Q: What does GGA-PBEsol give for Sc₂ZrIn in Pmm2, #25?
A: The phonon-limited resistivity at 300 K is 45.4 μΩ cm.